Na dopant on the Ba sublattice at the (100)-plane 180° domain wall in tetragonal BaTiO3, coherently strained on SrTiO3, defect in the -1 charge state at (0, 0, 0) of the non-polar reference cell, areal defect density on the wall 1/65 Å⁻² by r2SCAN+rVV10 → min. Na bond length (most stable DW site) 2.57 Å, Bader partial charge of the sodium atom at its most favorable site at the domain wall 0.90 e, shortest sodium bond in the energetically preferred domain 2.56 Å, Na Bader charge in the more stable domain 0.90 e
substitutional Zn at a top-layer Al site of the Al-terminated RuAl(100) surface by RPBE on rescaled rev-vdW-DF2 geometries (remark: the same calculation in rev-vdW-DF2 missed its lab check on pure metals) → formation energy of substitutional Zn on the Al site (referenced to the elemental solids) 0.64 eV, segregation energy relative to the equivalent site 5.8 Å below the surface (negative if this site is favored) -1.07 eV
an extra O atom in amorphous Ta50C25N25, in one cell, at the most stable site, with nearby atoms Ta 2.11, Ta 2.13, Ta 2.14, Ta 2.38 Å away, without zero-point energy by r2SCAN (remark: not checked against measurements; a most stable site has a host atom moved to another place, and a lower one may have been missed; a learned potential made the glass) → dissolution energy per atom from gaseous triplet O2 at the most stable site -4.14 eV
CH2CH* dissociation into CH2* and CH* on Mo(110) by rev-vdW-DF2 (remark: not checked against measurements) → ΔE_rxn (species adsorbed separately) -0.38 eV
bimolecular gas-phase exchange SiH2I2 + SiH3N(CH3)2 → SiHI2N(CH3)2 + SiH4 by transition-state theory with Eckart tunneling on ωB97M-V//ωB97X-D3(BJ) (remark: not checked against measurements; part of the path wasn't followed, so the barrier may be higher) → decadic logarithm of the fraction of reactive collisions in the infinite-pressure limit at 100 °C -17.1, decadic logarithm of the fraction of reactive collisions in the infinite-pressure limit at 200 °C -14.9, decadic logarithm of the fraction of reactive collisions in the infinite-pressure limit at 300 °C -13.5, decadic logarithm of the fraction of reactive collisions in the infinite-pressure limit at 400 °C -12.5
the reaction CH3CH* + O* → CH3C* + OH* on Ru(10-15) by RPBE//rev-vdW-DF2 (remark: not checked against measurements) → ΔE_rxn (species adsorbed separately) 0.02 eV
amorphous Si36F8O68 representing fluorosilicate glass (SiOF) with 7 at.% F, reaction Si-O + HCl → Si-Cl + H-O of one molecule with one Si-O bond, at one 1.59 Å bond picked as typical, with the attacked Si bonded to 1 F and 3 O, and the leaving O to 2 Si at an angle of 153° to the bond by r2SCAN+rVV10 (remark: barely checked against measurements; the glass is a bond-switching model; probably about 0.2 eV too low, to judge by coupled cluster on molecules; the attacked bond doesn't fully break) → transition-state energy relative to the gas-phase molecule and pristine glass 1.69 eV, E_act with respect to the molecule's most favorable state next to the bond 2.01 eV
slab model of the orthorhombic Pca21 ZrO2 (011) surface (free-standing, 8 cation layers), P ∥ c, 3 H2O(ads) per face, 38 Å² cell by LDA on r2SCAN+rVV10 geometries (remark: not checked against measurements; sensitive to the arrangement of H) → difference in vacuum energy level, positively poled face minus negatively poled face -1.89 eV
β-Ga2O3, C dopant on an O site, O site type: 3 × Ga at mean 1.91 Å, spin polarization 1 μB at q = +3 and 0 μB at q = +2, metastable minimum used for q = +3 by HISS (remark: it has rearranged away from the named sites; one charge is never the lowest (negative U); such values missed their lab check) → energy released on relaxing charge state +3 from the equilibrium geometry of charge state +2 to its own 1.47 eV, Huang–Rhys factor in charge state +3, starting from the geometry of charge state +2 41, energy of the effective phonon mode at charge +3, 1D configuration coordinate for the +3/+2 transition 32 meV, energy released on relaxing charge state +2 from the equilibrium geometry of charge state +3 to its own 1.65 eV, Huang–Rhys factor in charge state +2, starting from the geometry of charge state +3 38, energy of the effective phonon mode at charge +2, 1D configuration coordinate for the +3/+2 transition 39 meV
SiO2 on (001) silicon (model 2), Si dangling bond (backed by three Si, a centre of the Pb family) near the interface, 1.2 Å into the Si from interface 2, total charge 0, reaction: Si-H + H′2 → Si-H′ + HH′ by RPBE + transition-state theory with a kT/h prefactor (remark: one path at one site in one model; the reactants have a lower arrangement; the same calculation in HSE06 missed its lab check) → log10(k_f/s⁻¹) with zero-point energy correction at 125 °C -14.6, log10(k_f/s⁻¹) with zero-point energy correction at 400 °C -3.1
HfO2:(Y,Ta) in the polar Pca2₁ phase, on 3.12% and 3.12% of cation sites respectively, zero stress, single Hf30YTaO64 SQS, single domain, axis 1 ∥ long axis, axis 3 ∥ P (fluorite reference) by HSE06 (remark: not checked against measurements) → elastic tensor component C44 98 GPa, elastic tensor component C55 90 GPa, elastic tensor component C66 134 GPa
amorphous In-Ga-Zn oxide (In:Ga:Zn = 4:2:3), O atom (bonded to 1 In, 1 Ga and 2 Zn; 2.77 Å from the defect) at an O vacancy holding one H (charge +1; as H on metal; the missing O was bonded to 1 In, 1 Ga and 2 Zn; nearest metals Zn at 1.9 Å, Zn at 2.0 Å, Ga at 2.9 Å, Ga at 3.0 Å and In at 3.7 Å) by r2SCAN (remark: such values missed their lab check; a learned potential made the glass; includes a lasting rearrangement of the glass) → ¹⁷O quadrupolar coupling constant C_Q 3.19 MHz, asymmetry parameter of the nuclear quadrupole interaction 0.32
beta-Si3N4 [P63/m], interstitial Ir atom, total magnetization (μB): 2 for q = +1, 1 for q = 0 by HISS (remark: from an extrapolated curve; such barriers missed their lab check, and real ones can be far lower) → classical barrier for hole capture at charge state 0 (configuration-coordinate diagram) 1.30 eV
MoC [P-6m2], Al hopping between interstitial positions by PBEsol on r2SCAN geometries (remark: not checked against measurements) → migration energy in the (001) plane 1.63 eV, upper bound on the 3D migration barrier 4.80 eV, solution energy at the highest saddle point, relative to bulk Al 7.36 eV
P42/nmc tetragonal HfO2 containing 12.5% tellurium on the metal sites, 0 GPa, Hf28Te4O64 quasirandom supercell, single configuration by HSE06 on r2SCAN+rVV10 geometries (remark: not checked against measurements; the tetragonal cell is distorted, and is tetragonal only on average) → theoretical bandgap energy (counting any defect levels) 4.9 eV
interstitial O in non-crystalline In2O3, charge state q = -1, O with In neighbors at 2.14 Å, 2.16 Å and 2.30 Å by r2SCAN (remark: a learned potential made the glass) → Bader partial charge on that oxygen -0.99 e
chain-C6 adsorbed on Al-terminated Al3Ta(110), chain-C6: a chain of bare carbon atoms by r2SCAN+rVV10//rev-vdW-DF2 (remark: the same calculation in rev-vdW-DF2 missed its lab check) → formation energy w.r.t. CH4(g) + H2(g) 12.37 eV
substitutional F on one Si site 1.5 Å below the Si-terminated CoSi2(111) surface by rev-vdW-DF2 (remark: this method missed its lab check on pure metals; the thin clean slab is slightly more stable with its upper planes slid; metastable, as the impurity lies over 1 eV lower away from the site) → substitutional formation energy E_f (μ_F from gaseous HF minus 1/2 H2, μ_Si from bulk solid Si) 2.96 eV, segregation energy relative to the equivalent site 6.1 Å below the surface (negative if this site is favored) 0.20 eV
non-crystalline In–Ga–Zn oxide with [In]:[Ga]:[Zn] = 1:3:6, Zn atom (bonded to 5 O at 1.99 to 2.25 Å), defect-free quenched configuration #2 by HSE06 on r2SCAN geometries (remark: such values missed their lab check; a learned potential made the glass) → C_Q(⁶⁷Zn) 13.9 MHz
prereactive complex (MoOCl4 + B(OH)(OSiH3)2 → MoO(OB(OSiH3)2)Cl3 + HCl, gas phase), singlet; second reactant: a molecular model of boron's hydroxyl; surface modeled: silica by PBE0-D3(BJ)//ωB97X-D3(BJ) (remark: not checked against measurements) → H_rel (298 K, separated reactants as zero) -43.5 kJ mol⁻¹
vitreous Ta2O5, one Ar atom by rev-vdW-DF2 on r2SCAN+rVV10 geometries (remark: not checked against measurements; a learned potential made the glass; in some cells one of the path's saddles is unconfirmed, so the barrier may be too low) → median permeation barrier over 5 cells (highest point on the lowest-barrier path through the glass, relative to the free gas) 3.38 eV, median migration energy E_m of 5 model cells (deepest site to the peak of the lowest-barrier path across the glass) 2.93 eV
a-MoO3 with 4.1 OH/nm² (Mo native oxide model), reaction O-H* + MoO2Cl2 → O-MoO2Cl* + HCl at a full inhibitor layer of 3-hexyne (bound by hexyne + H* → C6H11*; 2.7 per nm²), less one molecule per cell,, 1.46 nm² surface unit cell, gas-phase pressure of 10 Pa by transition-state theory on HSE06-D3(BJ)//r2SCAN+rVV10 (remark: not checked against measurements; from a constrained structure, not a true saddle; one patch of a glass that a learned potential made; the products lie above the transition state; with estimated vibrations) → lg(r_net / s⁻¹) per site, competing pathways excluded, T = 250 °C -3.5, lg(r_net / s⁻¹) per site, competing pathways excluded, T = 400 °C -2.7, lg(r_net / s⁻¹) per site, competing pathways excluded, T = 550 °C -2.3
bare Si(001)-2×1 surface, reaction GeH2(g) → GeH2* (addition to dangling bonds; the Ge atom bridges the two sites) at neighbouring atoms of two dimers in one row (bare Si and bare Si), periodic surface cell, 2.36 nm² by r2SCAN+rVV10 → zero-point vibrational energy (ZPVE) correction to the barrier height, measured from the adsorbed state -0.04 eV, difference in zero-point energy between the transition state and the separated reactants 0.11 eV
an isolated pair of neutral Cr and Y atoms, lowest electronic state found by scalar-relativistic r2SCAN → energy of the highest occupied orbital at an internuclear distance of 1.2 Å -3.45 eV, energy of the highest occupied orbital at an internuclear distance of 1.3 Å -2.80 eV, energy of the highest occupied orbital at an internuclear distance of 1.4 Å -2.37 eV, energy of the highest occupied orbital at an internuclear distance of 1.5 Å -2.11 eV, energy of the highest occupied orbital at an internuclear distance of 1.6 Å -3.12 eV, energy of the highest occupied orbital at an internuclear distance of 1.8 Å -3.66 eV